Crystal	Space group	Method	Photon energy hν at the 1 per micron onset of direct absorption [eV]	Calculated E<sub>onset</sub> − E<sub>g</sub> [eV]	Photon energy hν at the 10 per micron onset of direct absorption [eV]	Coefficient of direct absorption for 589 nm light [per μm]	Theoretical maximum power conversion efficiency of a 0.5 μm thick solar cell from direct absorption [%]
LaAtCl<sub>2</sub>	P2<sub>1</sub>/m, No. 11	r²SCAN+rVV10 shifted to the HSE06 gap	3.70	0.15	3.98	0.00	0.6
MnAl2TiO6	R3	r²SCAN+U shifted to the HSE06 gap	3.50	0.01	3.60	0.00	1.3
BN	P6<sub>3</sub>/mmc, No. 194	r²SCAN+rVV10 shifted to the HSE06 gap	5.42	0.66	5.92	0.00	0.0
VPbTl<sub>2</sub>Cl<sub>6</sub>	P-1, No. 2	r²SCAN+U+rVV10 shifted to the HSE06 gap	3.32	0.17	5.09	0.00	2.1
Al<sub>2</sub>GaN<sub>3</sub>	Cm, No. 8	r²SCAN shifted to the HSE06 gap	4.72	0.03	5.51	0.00	0.0
C<sub>12</sub>H<sub>12</sub>N<sub>2</sub>S<sub>2</sub>	P2<sub>1</sub>/c, No. 14	r²SCAN+rVV10 shifted to the HSE06 gap	3.86	0.19	3.89	0.00	0.1
SnBiF<sub>5</sub>	C2/c, No. 15	r²SCAN shifted to the HSE06 gap	4.22	0.07	4.52	0.00	0.0
C<sub>14</sub>H<sub>10</sub>FNO<sub>2</sub>	P-1, No. 2	r²SCAN+rVV10 shifted to the HSE06 gap	4.38	1.13	4.75	0.00	0.3
NaP<sub>4</sub>N<sub>7</sub>	Pmn2<sub>1</sub>, No. 31	r²SCAN shifted to the HSE06 gap	5.89	0.09	6.17	0.00	0.0
ZnBiBaF<sub>7</sub>	P2<sub>1</sub>/c, No. 14	r²SCAN shifted to the HSE06 gap	6.79	0.07	6.87	0.00	0.0
Ca(HSeO<sub>3</sub>)<sub>2</sub>·H<sub>2</sub>O	P-1, No. 2	r²SCAN shifted to the HSE06 gap	5.98	0.13	6.36	0.00	0.0
weberite-type AlZnAg<sub>2</sub>F<sub>7</sub>	-	r²SCAN shifted to the HSE06 gap	4.94	1.07	7.12	0.00	0.0
LiAlP2Se6	C2	r²SCAN+rVV10 shifted to the HSE06 gap	3.09	0.24	3.36	0.00	4.0
C<sub>14</sub>H<sub>18</sub>Br<sub>2</sub>I<sub>2</sub>N<sub>2</sub>	P-1, No. 2	r²SCAN+rVV10 shifted to the HSE06 gap	4.01	0.51	4.27	0.00	0.2
SrY2PdO5	P4/mbm	r²SCAN shifted to the HSE06 gap	4.26	0.23	4.44	0.00	0.0
GaZnCl<sub>4</sub>	P-1, No. 2	r²SCAN+rVV10 shifted to the HSE06 gap	4.39	0.14	4.99	0.00	0.0